First-principles data

r2SCAN meta-GGA predicts that BaPd2F11 (space group I4/mcm) has a mean Bader charge on barium atoms of 1.81 e, a mean Bader charge on palladium atoms of 2.02 e and a mean Bader charge on fluorine atoms of -0.53 e.

r²SCAN+U predicts that Ca2MnO4 (space group I4/mmm) has a mean Bader charge on calcium atoms of 1.59 e, a mean Bader charge on manganese atoms of 2.02 e and a mean Bader charge on oxygen atoms of -1.30 e.

r2SCAN meta-GGA gives RhPdSn4 (space group P4/mmm) a mean Bader charge on rhodium atoms of -0.94 e, a mean Bader charge on palladium atoms of -0.86 e and a mean Bader charge on tin atoms of 0.45 e.

r2SCAN meta-GGA gives RbCrOsO6 (space group P312) a mean Bader charge on rubidium atoms of 0.92 e, a mean Bader charge on chromium atoms of 1.98 e, a mean Bader charge on osmium atoms of 2.82 e and a mean Bader charge on oxygen atoms of -0.95 e.

r²SCAN+rVV10 predicts that C14H7N3O6 (space group P2/c) has a mean Bader charge on carbon atoms of 0.29 e, a mean Bader charge on hydrogen atoms of 0.12 e, a mean Bader charge on oxygen atoms of -0.72 e and a mean Bader charge on nitrogen atoms of -0.17 e.

r2SCAN meta-GGA gives BaNb(BO₃)₂ (space group R3̄) a mean Bader charge on barium atoms of 1.69 e, a mean Bader charge on niobium atoms of 2.60 e, a mean Bader charge on boron atoms of 2.41 e and a mean Bader charge on oxygen atoms of -1.52 e.

r2SCAN meta-GGA gives FrOsF₆ (space group R3̄m) a mean Bader charge on francium atoms of 0.99 e, a mean Bader charge on osmium atoms of 2.76 e and a mean Bader charge on fluorine atoms of -0.62 e.

r2SCAN meta-GGA predicts that SrFePdP (space group P4/nmm) has a mean Bader charge on strontium atoms of 1.39 e, a mean Bader charge on iron atoms of 0.49 e, a mean Bader charge on palladium atoms of -0.60 e and a mean Bader charge on phosphorus atoms of -1.28 e.

r2SCAN meta-GGA predicts that Na2Gd2Ti3O10 (space group I4/mmm) has a mean Bader charge on sodium atoms of 0.89 e, a mean Bader charge on gadolinium atoms of 2.21 e, a mean Bader charge on titanium atoms of 2.31 e and a mean Bader charge on oxygen atoms of -1.31 e.

r²SCAN+U predicts that MgCoRuO6 (space group P-31c) has a mean Bader charge on magnesium atoms of 1.78 e, a mean Bader charge on cobalt atoms of 1.57 e, a mean Bader charge on ruthenium atoms of 2.33 e and a mean Bader charge on oxygen atoms of -0.95 e.

r2SCAN meta-GGA predicts that La8RhIr3Au3 (space group R-3m) has a mean Bader charge on lanthanum atoms of 1.38 e, a mean Bader charge on rhodium atoms of -1.66 e, a mean Bader charge on iridium atoms of -1.88 e and a mean Bader charge on gold atoms of -1.26 e.

r²SCAN+rVV10 gives C₁₄H₇N₄O₁₂Rb (space group P1̄) a mean Bader charge on rubidium atoms of 0.91 e, a mean Bader charge on carbon atoms of 0.35 e, a mean Bader charge on oxygen atoms of -0.74 e, a mean Bader charge on nitrogen atoms of 0.38 e and a mean Bader charge on hydrogen atoms of 0.23 e.

r2SCAN meta-GGA gives Ta₂NbAu (space group P4/mmm) a mean Bader charge on tantalum atoms of 0.60 e, a mean Bader charge on niobium atoms of 0.20 e and a mean Bader charge on gold atoms of -1.41 e.

r2SCAN meta-GGA gives MoRh₆Pd (space group P4/mmm) a mean Bader charge on molybdenum atoms of 1.09 e, a mean Bader charge on rhodium atoms of -0.16 e and a mean Bader charge on palladium atoms of -0.10 e.

r2SCAN meta-GGA predicts that aluminum nitride (AlN) has a mean Bader charge on aluminum atoms of 2.49 e and a mean Bader charge on nitrogen atoms of -2.49 e.

r²SCAN+rVV10 gives Cs2RbTaPo4 (space group I-42m) a mean Bader charge on cesium atoms of 0.75 e, a mean Bader charge on rubidium atoms of 0.78 e, a mean Bader charge on tantalum atoms of 1.31 e and a mean Bader charge on polonium atoms of -0.90 e.